First-principles data

CdNaBS3 (Cc) | r2SCAN meta-GGA | volume 21 Å³ per atom
PtOs7Re2 (P-6m2) | r2SCAN meta-GGA | magnetic moment 0.0 μB per atom
Ni3CuO7 (P-1) | r2SCAN meta-GGA | volume 10 Å³ per atom
double perovskite YBa2SbO6 (Fm-3m) | DD-r²SCANH with spin-orbit coupling | excess of the least direct gap over the band gap by DD-r2SCANH 0.00 eV
PtPSCl (Pc) | r²SCAN with the gap of HSE06, with independent particles | film's extinction coefficient k at 248 nm 1.41 | film's refractive index n at 248 nm 2.66
Pt3NiSi4(001) (P21/m), non-spin-polarized | r2SCAN meta-GGA | work function 5.0 eV
Cu2ZnSiTeS3 (Cm), (001) surface | r2SCAN meta-GGA (remark: may be polar) | surface energy 0.9 J/m²
tantalum(IV) selenide (TaSe2) (P-6m2) | r2SCAN meta-GGA | contrast of the reflectance between polarisations at 633 nm 2 points
HfB2O5 (P21/c) | r2SCAN meta-GGA | volume 8 Å³ per atom
Rh2B (P63/mmc) | r2SCAN meta-GGA | magnetic moment 0.0 μB per atom
Sc3Ta5B18 (R32) | r2SCAN meta-GGA | volume 10 Å³ per atom
SbAsSe3(100) (C2) | r²SCAN+rVV10 | ionization energy 5.4 eV